Simulation summary

BaYB2O6 (R-3, no. 148) / r2SCAN / O 2p orbital occupancy per atom 4.9 / occupied O 2p band centre relative to EF -2.57 eV